We ran r2SCAN+rVV10 on a top Ti atom (originally bonded to 5 O) carrying 1 tfac (the surface has 1 H on its O atoms; tfac = trifluoroacetylacetonate) on adsorbate-free rutile-type TiO$_{2}$(110) (1.15 nm² cell) (remark: sensitive to the slab's thickness) and found that its Bader net atomic charge (NAC) of Ti is 2.39 e, its total Bader charge of the ligands is -0.61 e, its Δz of the Ti atom (positive outward) is 0.19 Å, its bond length from the Ti atom to its nearest bonded surface atom is 1.93 Å and its residual coordination number of the Ti atom to the surface is 5.